Formula, Case, Method, Remark, Oxygen-17 quadrupolar coupling C_Q [MHz]
amorphous indium gallium zinc oxide with an atomic ratio of In:Ga:Zn = 1:4:1, "O atom (bonded to 2 Ga and 1 Zn at 1.81 to 1.95 Å), defect-free, quenched sample 8", LAK on r²SCAN geometries, such values missed their lab check; a learned potential made the glass, 3.61